Calculated properties

transition state of the gas-phase ligand metathesis of TaH<sub>2</sub>Br<sub>3</sub> with SiH<sub>4</sub> yielding TaH<sub>3</sub>Br<sub>2</sub> and SiH<sub>3</sub>Br, singlet PES by ωB97X-D3(BJ) => d(Ta–Br) of the breaking bond 2.63 angstrom, MBO(Ta–Br) for the breaking bond 0.59, d(Si–H) of the breaking bond 1.75 angstrom, MBO(Si–H) for the breaking bond 0.35, length of the forming Ta–H bond 1.81 angstrom, Mayer bond order (MBO) of the Ta–H bond being formed 0.53